DFT results

Within PBEsol on HSE06 geometries, the (F_O + V_O) complex in theta-aluminum(III) oxide (charge 0, spin 1/2, on the O site with 3 Al at a mean 1.83 Å and the O site with 3 Al at a mean 1.79 Å, about C1 symmetry, nucleus: Al with 5 O at 1.88 to 2.04 Å, 2.84 Å from the atom with the most spin) (remark: the isotropic part lacks core polarization) is found to have an isotropic ²⁷Al hyperfine coupling a of 565 MHz and an axial ²⁷Al hyperfine coupling b (A∥ = a + 2b) of 18.0 MHz.

The (Ti_Al + Zr_Al) complex in wurtzite aluminium nitride in P63mc (charge -1, spin 1/2, about Cs symmetry, nucleus: Al with 4 N at 1.87 to 1.88 Å, 2.83 Å from the atom with the most spin, mean of 2 alike) was studied in hybrid DFT (HSE06) (remark: the ground state is unsure; the isotropic part lacks core polarization), where its isotropic ²⁷Al hyperfine coupling a equals 9.11 MHz and its axial ²⁷Al hyperfine coupling b (A∥ = a + 2b) equals 1.31 MHz.